Computed values

[r2SCAN+rVV10] amorphous HfO₂ surface with an OH density of 6.7 nm⁻², reaction C4H11O3Si* + H* → Si(nBu)(OH)3 at a full inhibitor layer of butyltrihydroxysilane (bound by Si(nBu)(OH)3 + OH* → SiC4H11O3* + H2O; 4.2 per nm²), 1.19 nm² supercell (remark: one patch of a glass that a learned potential made; the reference surface relaxed to a lower form): H–O separation at the saddle point for the bond that forms = 1.11 Å, O–H separation at the saddle point for the bond that breaks = 1.39 Å, O-Hf interatomic distance at the TS geometry (shorter of two bonds broken in the reaction) = 2.21 Å, longer of the two scissile O–Hf bond lengths in the TS geometry = 2.31 Å, TS imaginary frequency (lower bound) = 591 1/cm, zero-point energy correction to the activation energy = -0.14 eV
[transition-state theory on r2SCAN+rVV10] TiN (100), bare, reaction MoCl5 → MoCl4* + Cl* at a full inhibitor layer of 1,2-ethanedithiol (bound by ethanedithiol → C2H5S2* + ½ H2; 3.4 per nm²), A = 1.78 nm², P = 10 Pa (remark: not checked against measurements; from a constrained structure, not a true saddle; its electronic state is in doubt; other bonds change too; the adsorbed precursor is ionized, so this holds only at about one per cell; the inhibitors move aside, over an unknown barrier; the rate leaves out the wait in a deeper state, so may be far too fast; the reference layer relaxed to a lower form; the top may be a constrained point on the way into the layer; with estimated vibrations): Arrhenius activation energy of the reaction from the adsorbed state at 400 °C = 0.36 eV, log10 of the first-order pre-exponential factor for reaction of the adsorbed species in s⁻¹ at 400 °C = 11.2, base-10 logarithm of the unimolecular rate constant from the adsorbed state in s⁻¹ at 400 °C = 8.5